First-principles data

gas-phase reaction Al(N(CH3)2)2(MeCp) → Al(N(CH3)2)2 + MeCp by ωB97M-V//PBE0-D3(BJ) (remark: not checked against measurements) -> ΔHr(T = 298 K) 328.1 kJ mol⁻¹